DFT results

We ran r2SCAN meta-GGA on Au1 Ba1 O2 (110) (No. 12) and found that its surface energy γ is 0.54 J/m².